Simulation summary

| Compound | Space group | Method | Electron effective mass [electron masses] |
|---|---|---|---|
| NiCo(TeO<sub>3</sub>)<sub>2</sub> | #5 | r2SCAN+U | 1.10 |
| Au3VTe4 | P-43m | r2SCAN+rVV10 | 1.90 |
| (H3O)ReO4 | P-1 | r2SCAN+rVV10 | 4.50 |
| Na(ClO2)F2 | Cmcm | r2SCAN | 3.50 |
| Zn<sub>3</sub>TeSe<sub>2</sub> | #9 | r2SCAN+rVV10 | 0.13 |
| RbLiZnBr<sub>4</sub> | #11 | r2SCAN+rVV10 | 0.41 |
| Zn<sub>2</sub>TiO<sub>4</sub> | #5 | r2SCAN | 1.90 |
| KLaGeSe<sub>4</sub> | #4 | r2SCAN+rVV10 | 0.99 |